Simulation summary

When HfPtSe4 (space group P2/m) (at 8 GPa) is calculated with r²SCAN+D3(BJ), the lattice constant a is 5.580 Å, the lattice constant b is 3.668 Å, the lattice constant c is 5.934 Å, the density is 9.438 g/cm³, the mean distance to the nearest neighbour is 2.534 Å and the mean distance from the Hf site to its 6 nearest neighbours is 2.612 Å.
We ran DFT-PBEsol on LaYAl2O6 (space group #121) and found that its lattice constant a is 5.257 Å, its lattice constant c is 7.538 Å, its density is 6.022 g/cm³, its mean distance to the nearest neighbour is 1.993 Å, its shortest distance from O to its first shell of neighbours is 1.885 Å and its longest distance from O to its first shell of neighbours is 1.898 Å.
We ran DFT-r2SCAN on Ru3IrO8 (space group #65) (+1% biaxial strain in the (010) plane) and found that its lattice constant a is 6.312 Å, its lattice constant b is 6.410 Å, its lattice constant c is 6.326 Å, its density is 8.089 g/cm³, its mean distance to the nearest neighbour is 1.952 Å and its shortest distance from O to its first shell of neighbours is 1.934 Å.
When AlB3N4 (space group #25) is calculated with PBE+D3(BJ), the lattice constant a is 2.640 Å, the lattice constant b is 6.383 Å, the lattice constant c is 4.706 Å, the density is 2.417 g/cm³ and the mean distance to the nearest neighbour is 1.500 Å.
We ran rev-vdW-DF2 on W2Mo2SeTe7 (space group P3m1) and found that its lattice constant a is 3.516 Å, its lattice constant c is 27.97 Å, its density is 8.491 g/cm³, its mean distance to the nearest neighbour is 2.710 Å, its shortest distance from W to its first shell of neighbours is 2.582 Å and its longest distance from W to its first shell of neighbours is 2.746 Å.
We ran DFT (LDA) on Hf3SnO8 (space group #215) and found that its lattice constant a is 5.034 Å, its density is 10.18 g/cm³, its mean distance to the nearest neighbour is 2.041 Å, its shortest distance from O to its first shell of neighbours is 1.967 Å and its longest distance from O to its first shell of neighbours is 2.094 Å.
When In3PAsSb (space group #8) (+0.75% biaxial strain in the (001) plane) is calculated with DFT-PBE, the lattice constant a is 14.79 Å, the lattice constant b is 4.457 Å, the lattice constant c is 6.220 Å, the density is 5.126 g/cm³, the mean distance to the nearest neighbour is 2.657 Å and the shortest distance from As to its first shell of neighbours is 2.684 Å.
When AlBN2 (space group #156) is calculated with DFT-r2SCAN, the lattice constant a is 2.841 Å, the lattice constant c is 18.68 Å, the density is 3.348 g/cm³ and the mean distance to the nearest neighbour is 1.664 Å.
We ran DFT-PBEsol on ordered Al0.8Ga0.2N (space group #160) and found that its lattice constant a is 3.113 Å, its lattice constant c is 38.12 Å, its density is 3.858 g/cm³, its mean distance to the nearest neighbour is 1.898 Å, its shortest distance from Ga to its first shell of neighbours is 1.925 Å and its longest distance from Ga to its first shell of neighbours is 1.954 Å.
We ran PBE+U on LaGdCr2O6 (space group P4/mmm) and found that its lattice constant a is 3.892 Å and its lattice constant c is 7.780 Å.
We ran DFT-PBE on ordered Si0.625Ge0.375 (space group #215) (-1.2% biaxial strain in the (111) plane) and found that its lattice constant a is 5.530 Å, its density is 3.519 g/cm³, its mean distance to the nearest neighbour is 2.378 Å, its shortest distance from Ge to its first shell of neighbours is 2.400 Å, its longest distance from Ge to its first shell of neighbours is 2.417 Å and its strain normal to the (111) plane is 0.459 %.
When Au2In5 (space group I4/mmm) (at 8 GPa) is calculated with DFT-PBE, the lattice constant a is 3.246 Å, the lattice constant c is 28.25 Å, the density is 10.80 g/cm³, the mean distance to the nearest neighbour is 3.015 Å and the mean distance from the Au site to its 13 nearest neighbours is 3.094 Å.
We ran DFT-PBE on ordered Ge0.5Si0.5O2 (space group #5) (C2 order with 12% unlike pairs) and found that its lattice constant a is 5.113 Å, its lattice constant b is 8.944 Å, its lattice constant c is 17.14 Å and its β of the conventional cell is 90.90 °.
When Ba2HfZrSe6 (space group #164) is calculated with DFT-PBE, the lattice constant a is 7.228 Å, the lattice constant c is 6.410 Å, the density is 5.831 g/cm³ and the mean distance to the nearest neighbour is 2.867 Å.
When TaNbAs2 (space group Imm2) (-1% biaxial strain in the (001) plane) is calculated with DFT-r2SCAN, the lattice constant a is 3.407 Å, the lattice constant b is 3.421 Å, the lattice constant c is 11.88 Å, the density is 10.16 g/cm³, the mean distance to the nearest neighbour is 2.610 Å and the shortest distance from Nb to its first shell of neighbours is 2.610 Å.
We ran DFT-r2SCAN on Hf2ZrCN (space group #160) (-0.5% biaxial strain in the (0001) plane) and found that its lattice constant a is 3.258 Å, its lattice constant c is 23.83 Å, its density is 10.79 g/cm³, its mean distance to the nearest neighbour is 2.231 Å, its shortest distance from C to its first shell of neighbours is 2.213 Å and its longest distance from C to its first shell of neighbours is 2.368 Å.